r2SCAN+rVV10 gives a wurtzite GaN(0001) capacitor with short-circuited Nb(110) electrodes (8 cation planes thick, bcc Nb strained to fit the film, single domain, at the interface that the polarization points toward) (remark: not checked against measurements; an electrode reconstructed; an interface reacted; the film reconstructed here) a Bader charge per unit area of the electrode half nearer the interface of 13.63 e/nm² and an average Bader charge per N atom in the film's outermost N layer of -1.59 e.